DFT results

formula; space group; system; functional; remark; result
AlGa3PAs3; P3m1, trigonal; (10-10)-plane biaxial strain: +2%; r2SCAN; -; "cell parameter along the c axis 13.31 angstrom; crystallographic density Dx 4.479 g/cm3; average nearest-neighbor distance 2.431 angstrom; minimum first-shell distance around P 2.407 angstrom; longest P bond length in the first coordination shell 2.434 angstrom; lattice strain perpendicular to the (10-10) planes -1.023 %"
Pb5Ir2; C2/c, monoclinic; -; r2SCAN; -; mean distance between the Pb site and its first-shell neighbors 3.294 angstrom
Pb3Sn3C4Ge2; Pmm2, orthorhombic; [100] axis strained uniaxially by -3%; WC; -; electronic density of states near the Fermi level (within about 0.4 eV) 0.170 states/eV per atom
In2YKCl6; R3, rhombohedral; R3-ordered, unlike-pair fraction 70%; r2SCAN; -; "crystallographic density Dx 2.952 g/cm3; average nearest-neighbor distance 2.780 angstrom; lattice parameter a 7.873 angstrom; cell parameter along the c axis 35.86 angstrom"
AgScCa2S4; P2/m, monoclinic; -; r2SCAN; -; computed band gap 0.64 eV
ordered CdS0.25Te0.75; P-43m, cubic; constrained to the Hg4STe3 lattice; LDA; -; hole conductivity effective mass (directional harmonic mean) 0.123 mₑ
Mo2CaSrO8; I-4, tetragonal; -; r2SCAN; doubtful; hole conductivity effective mass (directional harmonic mean) 2.340 mₑ
Pd5Ir4; I4/mmm, tetragonal; -; PET-OMat-S (machine-learned potential); -; volume per atom 15.2 Å³ per atom
GaWBr6; F-43m, cubic; constrained to the WGaCl6 lattice; WC; -; electronic density of states near the Fermi level (within about 0.2 eV) 0.577 states/eV per atom
NbSr2N3; C2/c, monoclinic; -; PBEsol; doubtful; CBM effective mass 0.96 mₑ
rocksalt YO; -; -; GW (G0W0 from PBE); -; "electronic density of states near the Fermi level (within about 0.2 eV) 0.409 states/eV per atom; mean carrier speed at the Fermi energy 8.356 10⁵ m/s"
C6Br4O6Ru2; C2/m, monoclinic; -; r2SCAN+D3(BJ)-ATM; -; volume per atom 19.5 Å³ per atom